Crystal	Space group	Theory	Result
Cu2 Ni1 S4 Sn1	P1	DFT (r2SCAN)	C<sub>24</sub> -1.2 GPa; C<sub>25</sub> -1.3 GPa; C<sub>26</sub> 0.8 GPa; C<sub>34</sub> -0.6 GPa; C<sub>35</sub> -1.0 GPa; C<sub>36</sub> 1.8 GPa
Ag3 Mg9 Y1	C2/m	DFT (r2SCAN)	C<sub>11</sub> 99.5 GPa; C<sub>12</sub> 30.5 GPa; C<sub>13</sub> 32.2 GPa; C<sub>22</sub> 81.4 GPa; C<sub>23</sub> 43.5 GPa; C<sub>33</sub> 84.3 GPa
Ge1 P4 Rb4 S12	C2/c	r2SCAN+rVV10	C<sub>44</sub> 5.7 GPa; C<sub>55</sub> 10.0 GPa; C<sub>66</sub> 6.5 GPa; C<sub>15</sub> 0.9 GPa; C<sub>25</sub> 1.7 GPa; C<sub>35</sub> 1.7 GPa
Nb5MoRu2	I4/mmm	DFT (r2SCAN)	C<sub>11</sub> 417 GPa; C<sub>12</sub> 124 GPa; C<sub>13</sub> 143 GPa; C<sub>33</sub> 402 GPa; C<sub>44</sub> 71.9 GPa; C<sub>66</sub> 69.9 GPa
Ir1 Si1 V1	Pnma	DFT (r2SCAN)	C<sub>44</sub> 131 GPa; C<sub>55</sub> 128 GPa; C<sub>66</sub> 140 GPa
Ag1 Fe1 La3	C2/m	DFT (r2SCAN)	C<sub>11</sub> 55.2 GPa; C<sub>12</sub> 22.8 GPa; C<sub>13</sub> 22.4 GPa; C<sub>22</sub> 47.2 GPa; C<sub>23</sub> 27.4 GPa; C<sub>33</sub> 56.5 GPa
La1 Ru2 Ta2	I4/mmm	DFT (r2SCAN)	C<sub>11</sub> 214 GPa; C<sub>12</sub> 140 GPa; C<sub>13</sub> 111 GPa; C<sub>33</sub> 165 GPa; C<sub>44</sub> 23.0 GPa; C<sub>66</sub> 61.4 GPa
B2 Fe2 Ho1	I4/mmm	DFT (r2SCAN)	C<sub>11</sub> 285 GPa; C<sub>12</sub> 207 GPa; C<sub>13</sub> 89.2 GPa; C<sub>33</sub> 146 GPa; C<sub>44</sub> 135 GPa; C<sub>66</sub> 187 GPa